First-principles data

the aqueous oxidation of the Ga-As bond of Ga(OH)2(H2O)-AsH2 (a cluster model of GaAs) by H2O2 (2 further explicit waters, etchant at 1 mol/L, an alternative to the lowest path found, multistep oxidation) was studied in PBE0-D3(BJ)/SMD//B3LYP-D4 (remark: this method missed its lab check; the metal has fewer neighbors than in many solids, so may react far more easily than its film; the metal may hold too few waters; ωB97M-V's barriers on metals are below measured ones), where its Gibbs energy barrier at 25 °C (largest rise from the reactants or any minimum reached first) equals 91.1 kJ/mol.
OH⁻-induced silicon–oxygen bond cleavage in SiF3–OB(OH)3⁻ (a molecular model of borosilicate glass) in aqueous medium (associative attack at 1 molar etchant, with 3 more water molecules included explicitly) was studied in ωB97M-V/SMD//B3LYP-D4 (remark: this method missed its lab check; continuum solvation is poor at so high a charge), where its Gibbs energy barrier at 25 °C (largest rise from the reactants or any minimum reached first) equals 61.6 kJ/mol and its log10 of the Eyring rate per bond in s⁻¹ (25 °C, 1 mol/L of etchant) equals 2.0.
Within r²SCAN-D4/SMD//B3LYP-D4, the aqueous cleavage of the Si-O bond of Si(CH2Cl)(OH)2-OSiH3 (a cluster model of a low-k film or a silane's monolayer) by F⁻ (associative attack at 1 molar etchant, with 3 more water molecules included explicitly) (remark: this method missed its lab check) is found to have a Gibbs energy barrier at 25 °C (largest rise from the reactants or any minimum reached first) of 52.4 kJ/mol and a log10 of the Eyring rate per bond in s⁻¹ (25 °C, 1 mol/L of etchant) of 3.6.
the aqueous cleavage of the Si-N bond of Si(NH2)(OH)2-NHSiH3 (a cluster model of silicon nitride) by F⁻ (3 further explicit waters, etchant at 1 mol/L, associative path) was studied in ωB97M-V/SMD//B3LYP-D4 (remark: this method missed its lab check; ωB97M-V's Si-N barriers are far below those from measured etch rates), where its Gibbs energy barrier at 25 °C (largest rise from the reactants or any minimum reached first) equals 69.2 kJ/mol, its log10 of the Eyring rate per bond in s⁻¹ (25 °C, 1 mol/L of etchant) equals 0.7 and its log10 of the second-order Eyring rate constant per bond in L mol⁻¹ s⁻¹ (25 °C, dilute limit) equals 0.7.
the Si–H oxidation reaction of SiH2F-H with the HO2⁻ ion in aqueous solution (extra explicit H2O: 3, etchant: 1 mol/L, reaction type: multistep oxidation) was studied in ωB97M-V/SMD//B3LYP-D4 (remark: this method missed its lab check; probably too high, as this functional overestimates saddles with a long O-O bond), where its Gibbs energy barrier at 25 °C (largest rise from the reactants or any minimum reached first) equals 73.0 kJ/mol, its log10 of the Eyring rate per bond in s⁻¹ (25 °C, 1 mol/L of etchant) equals 0.0 and its log10 of the second-order Eyring rate constant per bond in L mol⁻¹ s⁻¹ (25 °C, dilute limit) equals 6.3.
Within ωB97M-V/SMD//B3LYP-D4, the aqueous cleavage of the Ga-O bond of Ga(OH)2(H2O)-OGa(OH)2(H2O) (a cluster model of Ga2O3) by oxalic acid (explicit solvation by 3 extra H2O, etchant conc. 1 M, alternate mechanism to the lowest found, via initial addition of the new ligand to the metal) (remark: this method missed its lab check; rough, as a constrained structure stands in for a saddle; the metal has fewer neighbors than in many solids, so may react far more easily than its film; the metal may hold too few waters; ωB97M-V's barriers on metals are below measured ones; forms with a further bridge, which can be much lower, were left out) is found to have a Gibbs energy barrier at 25 °C (largest rise from the reactants or any minimum reached first) of 63.2 kJ/mol.
the aqueous cleavage of the Si-O bond of Si(CH3)(OH)2-OSi(OH)3 (a cluster model of a low-k organosilicate) by water (3 further explicit waters, in pure water, associative path) was studied in LC-ωPBE-D3(BJ)/SMD//B3LYP-D4 (remark: this method missed its lab check), where its Gibbs energy barrier at 25 °C (largest rise from the reactants or any minimum reached first) equals 102.0 kJ/mol and its log10 of the Eyring rate per bond in s⁻¹ (25 °C, in pure water) equals -5.1.
Si–Br bond scission by OH⁻(aq) in the Si(SiH3)3–Br cluster representing a halogen-etched Si surface (3 more waters included explicitly, 1 mol dm⁻³ etchant, proceeds directly with no adduct) was studied in LC-ωPBE-D3(BJ)/SMD//B3LYP-D4 (remark: this method missed its lab check; rough, as its top isn't a saddle), where its Gibbs energy barrier at 25 °C (largest rise from the reactants or any minimum reached first) equals 44.6 kJ/mol and its log10 of the Eyring rate per bond in s⁻¹ (25 °C, 1 mol/L of etchant) equals 5.0.